[DFT (PBE)] In2Ga2SiO8 (space group C2/m): calculated smallest direct gap = 1.867 eV
[PBE0@PBE] In8P7As (space group R3), -2.4% uniaxial strain along [0001] (remark: doubtful: the step to a band edge, which was taken from another method's bands, may not hold here): calculated smallest direct gap = 0.453 eV
[DFT (PBE)] Al4 As4 In3 P3 (space group R3m), +1.6% biaxial strain in the (0001) plane: calculated smallest direct gap = 0.838 eV
[DFT (PBE)] Mg6 O7 Zn1 (space group R-3m), +0.5% biaxial strain in the (11-20) plane: calculated smallest direct gap = 3.253 eV